Q: What does r²SCAN give for Zr7C2 in P63/mmc?
A: The energy of formation is -0.4 eV per atom.

Task: estimate the r2SCAN+rVV10 result for Zr3Se5 in P3m1.
Answer: density 5.78 g/cm³, energy above competing phases -2 meV/atom, cohesive energy 5.52 eV/atom and states at Fermi level 0.41 per eV per atom

Task: estimate the r²SCAN result for V2NbC in Cmcm, No. 63.
Answer: shear modulus 154 GPa and Young's modulus 384 GPa

Task: estimate the r²SCAN result for Zr2CaCN2 in P-3m1, No. 164.
Answer: energy of formation -1.5 eV per atom